Calculated properties

cleavage of chlorine from surface-bound Al(CH<sub>2</sub>CHCH<sub>2</sub>)Cl<sub>2</sub>, with Al(CH<sub>2</sub>CHCH<sub>2</sub>)Cl and Cl both staying adsorbed, on NiAl(100) terminated by aluminum; harmonic transition-state theory on r2SCAN+rVV10//rev-vdW-DF2 (remark: the same calculation in rev-vdW-DF2 missed its lab check on barriers); log10(k<sub>1</sub>/s⁻¹), forward step, T = 200 °C 10.5; log10(k<sub>1</sub>/s⁻¹), forward step, T = 300 °C 10.9; log10(k<sub>1</sub>/s⁻¹), forward step, T = 400 °C 11.2; log10 of the site-normalized backward rate constant in s⁻¹ at unit coverages, 300 °C 9.3; log₁₀ of the surface reaction probability per collision from the gas phase at 300 °C 0.0
bond scission of adsorbed Co(CH<sub>2</sub>CHCH<sub>2</sub>)(CO)<sub>3</sub> that gives Co(CH<sub>2</sub>CHCH)(CO)<sub>3</sub>* and H* on cobalt (0001); harmonic transition-state theory on optB88-vdW//rev-vdW-DF2 (remark: the same calculation in rev-vdW-DF2 missed its lab check on barriers; a ligand is bound by another atom than usual; it probably has a faster way to split); log10(k<sub>1</sub>/s⁻¹), forward step, T = 200 °C 8.4; log10(k<sub>1</sub>/s⁻¹), forward step, T = 300 °C 9.2; log10(k<sub>1</sub>/s⁻¹), forward step, T = 400 °C 9.8
the reaction Ti(N(CH3)2)* + H* → Ti* + HN(CH3)2* on Si/Ti-terminated Ti5Si3(0001); harmonic transition-state theory on rev-vdW-DF2 (remark: this method missed its lab check on barriers; the program warned about an electronic state; the saddle is only one stage's, and another may be higher; DFT didn't follow the whole path); base-10 logarithm of the per-site forward rate constant in s⁻¹ at 200 °C and unit coverages -7.8; base-10 logarithm of the per-site forward rate constant in s⁻¹ at 300 °C and unit coverages -4.0; base-10 logarithm of the per-site forward rate constant in s⁻¹ at 400 °C and unit coverages -1.4; log10 of the site-normalized backward rate constant in s⁻¹ at unit coverages, 300 °C 10.9
dissociation of adsorbed CH<sub>3</sub>NH<sub>2</sub> into adsorbed CH<sub>3</sub> and NH<sub>2</sub> on the Si-terminated Mo<sub>5</sub>Si<sub>3</sub>(110) surface; harmonic transition-state theory on RPBE//rev-vdW-DF2 (remark: only an estimate, as no saddle converged); log10(k<sub>1</sub>/s⁻¹), forward step, T = 200 °C -0.8; log10(k<sub>1</sub>/s⁻¹), forward step, T = 300 °C 1.7; log10(k<sub>1</sub>/s⁻¹), forward step, T = 400 °C 3.5; log10 of the site-normalized backward rate constant in s⁻¹ at unit coverages, 300 °C -6.6; log₁₀ of the surface reaction probability per collision from the gas phase at 300 °C -12.1
the reaction Ta((CH3)3CN)(N(CH3)2)3(NH3)* → Ta((CH3)3CN)(N(CH3)2)3(NH2)* + H* on N-terminated ε-TaN(10-11); harmonic transition-state theory on rev-vdW-DF2 (remark: this method missed its lab check on barriers; a pose with a barely broken bond is lower; further bonds break past the saddle); log10(k<sub>1</sub>/s⁻¹), forward step, T = 200 °C 10.6; log10(k<sub>1</sub>/s⁻¹), forward step, T = 300 °C 11.1; log10(k<sub>1</sub>/s⁻¹), forward step, T = 400 °C 11.4
ALD surface step RuCl2(CO)3* + Zn* → RuCl(CO)3* + ZnCl* on Ru(0001) with 15.7 nm⁻² of preadsorbed Zn, periodic surface cell of 1.59 square nanometres; harmonic transition-state theory on RPBE//rev-vdW-DF2 (remark: it may split as it lands; may be too fast, as any rise to the separated fragments isn't counted); base-10 logarithm of the per-site forward rate constant in s⁻¹ at 200 °C and unit coverages 11.6; base-10 logarithm of the per-site forward rate constant in s⁻¹ at 300 °C and unit coverages 11.9; base-10 logarithm of the per-site forward rate constant in s⁻¹ at 400 °C and unit coverages 12.1
HCl* dissociation to Cl* and H* on the Al-terminated Ni<sub>2</sub>Al<sub>3</sub>(10-11) surface; harmonic transition-state theory on optB88-vdW//rev-vdW-DF2 (remark: the same calculation in rev-vdW-DF2 missed its lab check on barriers); log10(k<sub>1</sub>/s⁻¹), forward step, T = 200 °C 12.2; log10(k<sub>1</sub>/s⁻¹), forward step, T = 300 °C 12.2; log10(k<sub>1</sub>/s⁻¹), forward step, T = 400 °C 12.2; log10 of the site-normalized backward rate constant in s⁻¹ at unit coverages, 300 °C -7.0; log₁₀ of the surface reaction probability per collision from the gas phase at 300 °C -0.1
reaction Ir(MeCp)(cod)* → Ir(cyclo[CCH2CH2CHCHCH2CH2CH])(MeCp)* + H* on Ir(211) precovered with 5.5 H per nm², 1.82 nm² cell, cod: 1,5-cyclooctadiene; harmonic transition-state theory on r2SCAN+rVV10//rev-vdW-DF2 (remark: the same calculation in rev-vdW-DF2 missed its lab check on clean surfaces' barriers; an adsorbate's ring lies on the surface, and has nearly left its metal; the barrier may be far too high, as the path may not begin at the reactant's lowest pose; may be too fast, as any rise to the separated fragments isn't counted); log10(k<sub>1</sub>/s⁻¹), forward step, T = 200 °C 8.8; log10(k<sub>1</sub>/s⁻¹), forward step, T = 300 °C 9.5; log10(k<sub>1</sub>/s⁻¹), forward step, T = 400 °C 9.9